First-principles data

## Li$_{5}$GeN$_{3}$ (C222$_{1}$, orthorhombic)
r2SCAN+rVV10 results
formation energy: -0.6 eV per atom

## RbLuF4 (P21/m)
GGA-PBEsol results
formation energy: -3.6 eV per atom

## strontium titanium germanide (SrTiGe) (P4/nmm, tetragonal)
GGA-PBE results
formation energy: -0.5 eV per atom

## sodium silver telluride (NaAgTe) (Pnma, orthorhombic)
r2SCAN+rVV10 results
formation energy: -0.6 eV per atom